DFT results

orthorhombic MgZnO2 (#26) was studied in r2SCAN, where its temperature coefficient of the valence band edge at 300 K (fixed lattice) equals 0.27 meV/K, its VBM ZPR (fixed lattice) equals 248 meV and its electron–phonon renormalisation of the valence band maximum at 300 K with fixed lattice parameters equals 295 meV. Within r2SCAN, orthorhombic AgScSe2 (#19) is found to have a phonon contribution to the Helmholtz free energy (T = 50 K) of 23 meV per atom, a phonon contribution to the Helmholtz free energy (T = 100 K) of 17 meV per atom, a phonon contribution to the Helmholtz free energy (T = 200 K) of -9 meV per atom, a phonon contribution to the Helmholtz free energy (T = 298 K) of -46 meV per atom, a phonon contribution to the Helmholtz free energy (T = 600 K) of -204 meV per atom and a phonon contribution to the Helmholtz free energy (T = 1000 K) of -473 meV per atom. monoclinic NiMnP2O7 (#5) was studied in r2SCAN+U, where its average on-site IFC (Ni) equals 176 N/m, its average on-site IFC (Mn) equals 138 N/m, its average on-site IFC (P) equals 1001 N/m and its average on-site IFC (O) equals 364 N/m. Within r2SCAN, orthorhombic SrGa4O7 (#31) is found to have a n (E ∥ a) of 1.778, a n (E ∥ b) of 1.773 and a n (E ∥ c) of 1.782. monoclinic Sr2ZnWO6 (#14) was studied in r2SCAN, where its per-axis rms displacement of Sr atoms from equilibrium at 298 K equals 0.091 Å, its per-axis rms displacement of Zn atoms from equilibrium at 298 K equals 0.077 Å, its per-axis rms displacement of W atoms from equilibrium at 298 K equals 0.061 Å and its per-axis rms displacement of O atoms from equilibrium at 298 K equals 0.095 Å. tetragonal CuAuAl2Te4 (#82) was studied in HSE06+SOC, where its thermopower S (undoped, T = 900 K) equals -517 μV/K. Within r2SCAN+SOC, holes in Cu2MgO4 (I41/a) (remark: The undoped crystal's own electrons and holes change the coefficient by 10 μV/K or more up to 10¹⁸ per cm³ at 600 K and up to 10¹⁹ at 900 K, and the second set's often at heavier doping and lower temperature too. Those values, of which some even have their sign reversed, hang on the gap, and on giving electrons and holes the same relaxation time. r2SCAN usually makes a gap too narrow; The holes are so heavy that they may hop rather than move in bands, which the calculation assumes) is found to have a (S²σ/τ)_max at T = 300 K of 19 ×10¹⁰ W/(m K² s), a (S²σ/τ)_max at T = 600 K of 19 ×10¹⁰ W/(m K² s) and a (S²σ/τ)_max at T = 900 K of 19 ×10¹⁰ W/(m K² s). Within r2SCAN, 413 MAX phase AlTi4N3 (temperature: 300 K) is found to have a median free path ℓ of the phonons that carry heat of 51 nm, a median speed of heat-carrying phonons of 4.0 km/s and a median heat-carrier lifetime of 14 ps. Within r2SCAN+U, monoclinic NiPdGaF6 (#15) (temperature: 300 K) is found to have a median group velocity of heat-carrying phonons along the direction of highest thermal conductivity of 1.5 km/s and a median relaxation time of heat-carrying phonons along the highest-κ direction of 8.2 ps. Within HSE06+SOC, free carriers (electrons) in tetragonal Ag2MgSiTe4 (#121) is found to have a Seebeck coefficient S at T = 300 K and doping concentration 1e+18 cm⁻³ of -274 μV/K, a Seebeck coefficient S at T = 300 K and doping concentration 1e+19 cm⁻³ of -132 μV/K, a Seebeck coefficient S at T = 300 K and doping concentration 1e+20 cm⁻³ of -83 μV/K and a Seebeck coefficient S at T = 300 K and doping concentration 1e+21 cm⁻³ of -34 μV/K. Electrons in TlDyS2 (R-3m) was studied in r2SCAN+SOC, where its Seebeck coefficient S at T = 300 K and doping concentration 1e+18 cm⁻³ equals -624 μV/K, its Seebeck coefficient S at T = 300 K and doping concentration 1e+19 cm⁻³ equals -426 μV/K, its Seebeck coefficient S at T = 300 K and doping concentration 1e+20 cm⁻³ equals -231 μV/K and its Seebeck coefficient S at T = 300 K and doping concentration 1e+21 cm⁻³ equals -69 μV/K. Within r2SCAN, V2B3 (Cmcm) is found to have a (1/ρ)(dρ/dT) at 300 K of 0.49 % per K, an electrical resistivity at 77 K of 0.48 μΩ cm, a resistivity of a 8 nm nanowire along the most favorable of the three axes at 300 K of 20 μΩ cm, an electronic mean free path λ at T = 300 K weighted by contribution to the current of 8.7 nm, a Drude relaxation time at 300 K of 18 fs and an electronic thermal conductivity κe at 300 K estimated using the Wiedemann-Franz law of 56 W/m-K. Within r2SCAN+SOC, tetragonal Ag2CdGeO4 (#82) (remark: The undoped crystal's own electrons and holes change the coefficient by 10 μV/K or more up to 10²⁰ per cm³ at 300 K, up to 10²⁰ at 600 K and up to 10²¹ at 900 K, and the second set's often at heavier doping and lower temperature too. Those values, of which some even have their sign reversed, hang on the overlap, and on giving electrons and holes the same relaxation time. r2SCAN can close a real gap. HSE06 gives these bands a gap of 0.83 eV) is found to have an a-axis electrical conductivity per relaxation time σ/τ of the undoped material at 300 K of 4.0 ×10¹⁸ per Ω m s, an a-axis electrical conductivity per relaxation time σ/τ of the undoped material at 600 K of 6.3 ×10¹⁸ per Ω m s, an a-axis electrical conductivity per relaxation time σ/τ of the undoped material at 900 K of 9.4 ×10¹⁸ per Ω m s, a σc/τ (undoped, 300 K) of 3.0 ×10¹⁸ per Ω m s, a σc/τ (undoped, 600 K) of 4.8 ×10¹⁸ per Ω m s and a σc/τ (undoped, 900 K) of 7.3 ×10¹⁸ per Ω m s. CaGa2As2 (R-3m) (at 600 K) was studied in r2SCAN, where its κL equals 3.8 W/m-K, its isotopically pure lattice thermal conductivity equals 3.8 W/m-K, its lattice thermal conductivity κL for 100 nm grains equals 3.0 W/m-K, its lattice thermal diffusivity equals 2.1 mm²/s, its isochoric heat capacity Cv equals 1.78 MJ/(m³ K) and its heat-capacity-weighted anharmonic linewidth (% of frequency) equals 2.4. FeB-type YPt was studied in r2SCAN, where its max. phonon frequency equals 188 cm-1, its DOS-weighted average phonon frequency ωav equals 112 cm-1, its Debye characteristic temperature from the first moment of the phonon spectrum equals 214 K, its largest phonon DOS gap equals 0 cm-1, its energy of zero-point lattice vibrations equals 20.8 meV per atom and its cv at 298 K equals 0.171 J/g·K. trigonal MgZnSe2 (#156) was studied in r2SCAN+rVV10 and r2SCAN, where its largest thickness-shear coupling k² equals 2.4 %, its largest effective e31 of a substrate-clamped film equals 0.27 C m⁻² and its largest piezoelectric energy harvesting (PEH) figure of merit equals 1.0 GPa.